When GdBiV5O14(AsO4) (C2) is calculated with DFT (r2SCAN), the density is 4.16 g/cm^3, the decomposition energy (negative if stable) is 58 meV/atom and the crystal binding energy relative to isolated atoms is 5.57 eV per atom.
When MgHgO2 (P63/mmc) is calculated with DFT (r2SCAN), the density is 8.00 g/cm^3, the decomposition energy (negative if stable) is -2 meV/atom and the crystal binding energy relative to isolated atoms is 3.65 eV per atom.
We ran DFT (r2SCAN) on the Pd-In compound PdIn3 (Cmcm, #63) and found that its density is 8.63 g/cm^3, its decomposition energy (negative if stable) is 47 meV/atom, its crystal binding energy relative to isolated atoms is 3.16 eV per atom and its electronic density of states at the Fermi level N(E_F) is 0.29 per eV per atom.
We ran optB86b-vdW on CsLiO (Cmce) and found that its density is 4.40 g/cm^3 and its decomposition energy (negative if stable) is 25 meV/atom.
When scandium palladium germanide (Sc3Pd20Ge6) (Fm-3m, #225) is calculated with DFT (r2SCAN), the density is 9.70 g/cm^3, the decomposition energy (negative if stable) is 72 meV/atom, the crystal binding energy relative to isolated atoms is 4.66 eV per atom and the electronic density of states at the Fermi level N(E_F) is 0.41 per eV per atom.
When Mg38GeO40 (P2/m, #10) is calculated with hybrid DFT (HSE06), the density is 3.67 g/cm^3 and the decomposition energy (negative if stable) is 18 meV/atom.
When BeGa2SiN4 (Pc, #7) is calculated with DFT (r2SCAN), the density is 4.95 g/cm^3, the decomposition energy (negative if stable) is 17 meV/atom and the crystal binding energy relative to isolated atoms is 5.17 eV per atom.
We ran DFT (r2SCAN) on BeGeN2 (Pna2_1, #33) and found that its density is 4.96 g/cm^3, its decomposition energy (negative if stable) is -161 meV/atom and its crystal binding energy relative to isolated atoms is 5.08 eV per atom.
When magnesium gallium selenide (Mg5Ga2Se8) (P2, #3) is calculated with DFT (r2SCAN), the density is 3.80 g/cm^3, the decomposition energy (negative if stable) is 31 meV/atom and the crystal binding energy relative to isolated atoms is 3.49 eV per atom.
When VO2F (vanadium dioxide fluoride) (P2_1/c, #14) (spin polarisation off) is calculated with r2SCAN+U+rVV10, the density is 3.44 g/cm^3.
When Mg4ZnO5 (C2/m) is calculated with DFT (r2SCAN), the density is 4.32 g/cm^3, the decomposition energy (negative if stable) is 18 meV/atom and the crystal binding energy relative to isolated atoms is 4.94 eV per atom.
When Hg2GeI6 (P-3m1, #164) is calculated with r2SCAN+D4, the density is 6.17 g/cm^3 and the decomposition energy (negative if stable) is 34 meV/atom.
We ran DFT (r2SCAN) on thorium plutonium titanium nitride (Th3PuTiN5) (Imm2, #44) and found that its density is 11.15 g/cm^3, its decomposition energy (negative if stable) is 64 meV/atom, its crystal binding energy relative to isolated atoms is 6.66 eV per atom and its electronic density of states at the Fermi level N(E_F) is 0.30 per eV per atom.
We ran DFT (r2SCAN) on Ba2Sr2Hf3Nb4O15 (P4/mbm) and found that its density is 7.45 g/cm^3, its decomposition energy (negative if stable) is 11 meV/atom, its crystal binding energy relative to isolated atoms is 6.88 eV per atom and its electronic density of states at the Fermi level N(E_F) is 0.09 per eV per atom.
We ran DFT (r2SCAN) on NbBe2C2 (P-3m1) and found that its density is 5.20 g/cm^3, its decomposition energy (negative if stable) is 67 meV/atom, its crystal binding energy relative to isolated atoms is 6.21 eV per atom and its electronic density of states at the Fermi level N(E_F) is 0.21 per eV per atom.
We ran DFT (r2SCAN) on hafnium telluride (Hf2Te) (P4/nmm, #129) and found that its density is 10.56 g/cm^3, its decomposition energy (negative if stable) is 14 meV/atom, its crystal binding energy relative to isolated atoms is 5.57 eV per atom and its electronic density of states at the Fermi level N(E_F) is 0.56 per eV per atom.